PBEsol predicts that the (11-20) surface of Be3HgS2Se2 (#160) (3.6 Å thin film) has a γ_surf of 0.20 J/m2.
PBEsol predicts that the (10-10) surface of WMoN2 (#164) (7.3 Å thin film) has a γ_surf of 2.30 J/m2.